DFT results

Compound & Symmetry & Case & Method & Remark & Result \\
\hline
chalcopyrite BeN$_{2}$Si & I-42d & - & HSE06+BSE & - & n at 589 nm including e–h interaction 2.161 \\
In$_{2}$Rh & I4/mcm & (101) surface, 6.4 Å thick film & r2SCAN & - & theoretical energy gap 0.00 eV \\
orthorhombic MgGeN2 & Pna21 & In substituting for Ge, 1 in 8 & BLYP & - & total magnetization of the cell 0.922 μ_B; highest spin moment of any atom 0.174 μ_B \\
Cs$_{2}$I$_{6}$Th & P-3m1 & (0001) surface, 6.8 Å thick film & r2SCAN+D4 & - & electron affinity χ 2.60 eV \\
Hf$_{4}$MoPd$_{3}$ & P4/mmm & (110) surface, 11.5 Å thick film & vdW-DF-cx & - & density of states N(E) averaged over approximately E$_{F}$ ± 0.2 eV 0.997 states/eV per atom \\
GaIn$_{3}$S$_{2}$Se$_{2}$ & Cm & neutral vacancy on the In sublattice ($\mathrm{V_{In}}$) (next to 1 Ga, 1 S and 2 Se), relative to the pure elements, supercell of 24 atoms & rVV10 & - & formation energy E$_{f}$ 2.72 eV \\
CdGa4O7 & C2/c & Hg substituting for Ga (site 2 of 2), 1 in 8 & GW (G0W0 from r2SCAN) & doubtful & theoretical maximum gap around the Fermi energy 1.655 eV \\
Al$_{12}$Mn & Im-3 & Re-on-Mn substitution ($\mathrm{Re_{Mn}}$), substituted fraction x = 1/4 & vdW-DF2 & - & density of states N(E) averaged over approximately E$_{F}$ ± 0.4 eV 0.331 states/eV per atom \\
AgF$_{8}$Ni$_{2}$Zn & Cmmm & neutral vacancy on the F sublattice ($\mathrm{V_{F}}$) (next to 1 Ag, 1 F and 2 Ni), 24 atoms/cell & HSE06 & not the ground state & density of states N(E) averaged over approximately E$_{F}$ ± 0.4 eV 0.129 states/eV per atom; spin polarization ratio near the Fermi energy 55.17 %; total magnetization of the cell 7 μ_B; highest spin moment of any atom 1.783 μ_B \\
C$_{3}$Cu$_{2}$S$_{3}$ & P-1 & Pb-on-S substitution ($\mathrm{Pb_{S}}$) (site 1 of 3), substituted fraction x = 1/12 & r2SCAN & - & ΔE$_{sub}$ 1.80 eV \\
CaIr$_{2}$ScTa & I-4m2 & (100) surface, 4.3 Å thick film & MS-B86bl & doubtful: it includes the strain energy of another functional's geometry & E$_{surf}$ 1.46 J m⁻² \\
FeSi-type OsSi & - & - & r2SCAN & doubtful: two programs disagree under PBEsol & m$_{e}$* 2.29 m₀ \\
AlAs$_{3}$Ga$_{2}$ & P31m & - & r2SCAN & - & m$_{e}$* 0.09 m₀ \\
Br$_{2}$Cl$_{2}$MgRb$_{2}$ & I4/mmm & neutral vacancy on the Br sublattice ($\mathrm{V_{Br}}$), 35 atoms/cell & SCAN+rVV10 & - & total magnetization of the cell 1 μ_B; highest spin moment of any atom 0.069 μ_B \\
PdRh$_{4}$ & - & film with its surfaces parallel to the (001) planes, approximately 14 Å thick, {110} in cubic notation, with platinum replacing the outermost rhodium & PBEsol & - & mean distance to the closest neighbouring atom 2.634 Å; vertical height h between the lowest and highest atoms 12.00 Å; nearest-neighbor distance between a substituted site and the rest of the film 2.627 Å \\
CaN$_{6}$Zr$_{5}$ & C2/m & (010) surface, 9.7 Å thick film & LDA & doubtful & density of states N(E) averaged over approximately E$_{F}$ ± 0.2 eV 0.349 states/eV per atom \\
beta-NaFeO2-type InLiS$_{2}$ & - & (100) surface, 10.3 Å thick film & r2SCAN+D3(BJ)-ATM & - & electron affinity χ 4.01 eV \\
CuLaO$_{3}$ & Ama2 & Nd-on-La substitution ($\mathrm{Nd_{La}}$), substituted fraction x = 1/6 & PBEsol & - & total magnetization of the cell 3 μ_B; highest spin moment of any atom 2.535 μ_B \\
AlNO$_{2}$Zn$_{2}$ & Cmc2$_{1}$ & (100) surface, 4.7 Å thick film & PBEsol & - & theoretical E$_{g}$^dir 2.129 eV \\
In$_{3}$N$_{5}$Sc$_{2}$ & R3m & (11-20) surface, 7.0 Å thick film & PBEsol & - & electron affinity χ 3.58 eV \\
BaPd$_{2}$Sb$_{2}$Zr & P-3m1 & - & r2SCAN & - & density of states N(E) averaged over approximately E$_{F}$ ± 0.2 eV 0.439 states/eV per atom \\
Si$_{4}$Y$_{3}$Zn$_{2}$ & C2/m & neutral Y interstitial ($\mathrm{Y_{i}}$), 27 atoms/cell & PBEsol & - & density of states N(E) averaged over approximately E$_{F}$ ± 0.4 eV 0.360 states/eV per atom \\
GeSSe$_{3}$Zr & Cmc2$_{1}$ & atomically thin sheet, 2-layer stack & r2SCAN & - & ionisation energy 5.25 eV \\
Hf$_{3}$S$_{5}$Te & P3m1 & Bi-on-Te substitution ($\mathrm{Bi_{Te}}$), substituted fraction x = 1/4 & OFR2 & doubtful & density of states N(E) averaged over approximately E$_{F}$ ± 0.4 eV 0.230 states/eV per atom \\